| compound | case | functional | remark | result |
|---|---|---|---|---|
| TiF₄ adsorbed on Al-terminated γ-TiAl(110) | - | rev-vdW-DF2 | - | change in zero-point vibrational energy (ZPVE) upon adsorption 0.01 eV; q_ads (Bader) -2.13 e; work function change upon adsorption at one adsorbate per 1.37 nm² 0.26 eV; wavenumber of the stiffest harmonic adsorbate mode 471 cm^-1 |
| Al(Me-amd)I2 on the Al/Ir-terminated IrAl(110) surface | Me-amd: N,N'-dimethylacetamidinate | rev-vdW-DF2 | an adsorbate has partly split; some starts fell apart, so it may be short-lived | change in zero-point vibrational energy (ZPVE) upon adsorption 0.04 eV; q_ads (Bader) 0.11 e; work function change upon adsorption at one adsorbate per 1.02 nm² -0.95 eV; wavenumber of the stiffest harmonic adsorbate mode 3046 cm^-1 |
| CpH* on Mo(111) | - | rev-vdW-DF2 | - | change in zero-point vibrational energy (ZPVE) upon adsorption -0.04 eV; q_ads (Bader) -0.87 e; work function change upon adsorption at one adsorbate per 1.2 nm² -0.38 eV; wavenumber of the stiffest harmonic adsorbate mode 3096 cm^-1 |
| AlH₂(CH₃O) on Al-terminated Al₃Ta(110) | - | rev-vdW-DF2 | - | change in zero-point vibrational energy (ZPVE) upon adsorption 0.05 eV; q_ads (Bader) -0.78 e; work function change upon adsorption at one adsorbate per 1.4 nm² -0.09 eV; wavenumber of the stiffest harmonic adsorbate mode 3020 cm^-1 |
| AlCpI2 adsorbed on Al/Co-terminated CoAl(110) | - | rev-vdW-DF2 | a bond is so stretched that an adsorbate may be little more than its pieces; close to its periodic image, so may depend on the cell's size | change in zero-point vibrational energy (ZPVE) upon adsorption -0.04 eV; q_ads (Bader) -0.69 e; work function change upon adsorption at one adsorbate per 0.91 nm² -0.30 eV; wavenumber of the stiffest harmonic adsorbate mode 3051 cm^-1 |
| BH₂OC(CH₃)(CHC(CH₃)(O)) adsorbed on the Ir (211) facet | - | rev-vdW-DF2 | a bond is so stretched that an adsorbate may be little more than its pieces; some starts fell apart, so it may be short-lived | change in zero-point vibrational energy (ZPVE) upon adsorption -0.1 eV; q_ads (Bader) -0.05 e; work function change upon adsorption at one adsorbate per 1.09 nm² -0.81 eV; wavenumber of the stiffest harmonic adsorbate mode 3058 cm^-1 |
| CH₃CH₂CH₃ adsorbed on the Rh(211) surface | - | rev-vdW-DF2 | - | change in zero-point vibrational energy (ZPVE) upon adsorption -0.02 eV; q_ads (Bader) 0.06 e; work function change upon adsorption at one adsorbate per 1.07 nm² -0.79 eV; wavenumber of the stiffest harmonic adsorbate mode 3002 cm^-1 |
| HCl adsorbed on Si-terminated C54-TiSi2(111) | - | rev-vdW-DF2 | - | change in zero-point vibrational energy (ZPVE) upon adsorption 0.02 eV; q_ads (Bader) -0.08 e; work function change upon adsorption at one adsorbate per 1.36 nm² 0.26 eV; wavenumber of the stiffest harmonic adsorbate mode 2537 cm^-1 |
| HI adsorbed on the Ni(111) surface | - | rev-vdW-DF2 | some starts fell apart, so it may be short-lived | change in zero-point vibrational energy (ZPVE) upon adsorption 0.02 eV; q_ads (Bader) 0.13 e; work function change upon adsorption at one adsorbate per 0.85 nm² -0.80 eV; wavenumber of the stiffest harmonic adsorbate mode 1820 cm^-1 |
| CH₃C(CH₃)NH on Si-terminated Mo₃Si(110) | - | rev-vdW-DF2 | - | change in zero-point vibrational energy (ZPVE) upon adsorption 0.05 eV; q_ads (Bader) -0.84 e; work function change upon adsorption at one adsorbate per 1.35 nm² -0.35 eV; wavenumber of the stiffest harmonic adsorbate mode 3289 cm^-1 |
| SiH₃OCH₃ on Si-terminated TaSi₂(101̄2) | - | rev-vdW-DF2 | - | change in zero-point vibrational energy (ZPVE) upon adsorption -0.02 eV; q_ads (Bader) -0.76 e; work function change upon adsorption at one adsorbate per 1.53 nm² -0.49 eV; wavenumber of the stiffest harmonic adsorbate mode 3047 cm^-1 |
| cyclo[CH₂CH₂CH₂CH₂CHCH](ads) on RuAl(100), Al-terminated | - | rev-vdW-DF2 | - | change in zero-point vibrational energy (ZPVE) upon adsorption -0.05 eV; q_ads (Bader) -1.47 e; work function change upon adsorption at one adsorbate per 1.07 nm² 0.37 eV; wavenumber of the stiffest harmonic adsorbate mode 2957 cm^-1 |
| Al(CH₃CH(CH₂)CH₃)2(acetylacetonate) adsorbed on NiAl(110) with mixed Al–Ni termination | acac: acetylacetonate | rev-vdW-DF2 | - | change in zero-point vibrational energy (ZPVE) upon adsorption -0.02 eV; q_ads (Bader) -1.41 e; work function change upon adsorption at one adsorbate per 1.64 nm² -0.39 eV; wavenumber of the stiffest harmonic adsorbate mode 3021 cm^-1 |
| chd adsorbed on Si-terminated hexagonal MoSi2(10-11) | chd: 1,3-cyclohexadiene | rev-vdW-DF2 | - | change in zero-point vibrational energy (ZPVE) upon adsorption 0.04 eV; q_ads (Bader) -1.10 e; work function change upon adsorption at one adsorbate per 1.07 nm² -0.58 eV; wavenumber of the stiffest harmonic adsorbate mode 3064 cm^-1 |
| NiF₂ adsorbate on a Ni/Si-terminated NiSi(010) slab (bulk axes b < a < c) | - | rev-vdW-DF2 | some starts fell apart, so it may be short-lived | change in zero-point vibrational energy (ZPVE) upon adsorption 0.03 eV; q_ads (Bader) -1.05 e; work function change upon adsorption at one adsorbate per 1.16 nm² 0.20 eV; wavenumber of the stiffest harmonic adsorbate mode 529 cm^-1 |
| Ni(Me-amd)2 adsorbed on Ni-terminated δ-Ni2Si(100) (axes b < a < c) | Me-amd: N,N'-dimethylacetamidinate | rev-vdW-DF2 | - | change in zero-point vibrational energy (ZPVE) upon adsorption 0.08 eV; q_ads (Bader) -0.57 e; work function change upon adsorption at one adsorbate per 1.57 nm² -1.47 eV; wavenumber of the stiffest harmonic adsorbate mode 3075 cm^-1 |